Task: estimate the HSE06 hybrid DFT result for a freestanding sheet of ScAsSe2Te.
Answer: calculated smallest direct gap 1.710 eV